Simulation summary

amorphous Al2O3 with 7.2 OH per 100 Å² of surface, reaction O-H* + SiH3(nBu) → O-SiH2(nBu)* + H2 (SiH3(nBu) = butylsilane), 10 Pa gas pressure, 1.11 nm² cell by transition-state theory on HSE06-D3(BJ)//r²SCAN+rVV10 (remark: r2SCAN+rVV10 missed its lab check on sticking probabilities; a higher saddle may lie on the way; includes a surface proton's move; one patch of a glass that a learned potential made; the slab has a lower form) -> log10 of the site-normalised net rate (s⁻¹) at 150 °C, parallel reactions not considered -2.1, log10 of the site-normalised net rate (s⁻¹) at 250 °C, parallel reactions not considered -2.2, log10 of the site-normalised net rate (s⁻¹) at 350 °C, parallel reactions not considered -2.2, log10 of the site-normalised net rate (s⁻¹) at 450 °C, parallel reactions not considered -2.2
amorphous SiO2 with 4.1 OH per 100 Å² of surface, reaction [C2F3O2]* + Hf(NMe2)4 → NMe2* + [C2F3O2]Hf(NMe2)3 (Hf(NMe2)4 = tetrakis(dimethylamido)hafnium) at a full inhibitor layer of CF3COOH (bound by CF3COOH + OH* → C2O2F3* + H2O; 3.4 per nm²), less one molecule per cell,, 10 Pa gas pressure, 1.45 nm² cell by transition-state theory on rev-vdW-DF2//r²SCAN+rVV10 (remark: not checked against measurements; a higher saddle may lie on the way; an unconfirmed saddle; one patch of a glass that a learned potential made; the separated products may be too high; the slab has a lower form; with estimated vibrations) -> log10 of the site-normalised net rate (s⁻¹) at 150 °C, parallel reactions not considered -3.6, log10 of the site-normalised net rate (s⁻¹) at 250 °C, parallel reactions not considered -3.9, log10 of the site-normalised net rate (s⁻¹) at 350 °C, parallel reactions not considered -4.1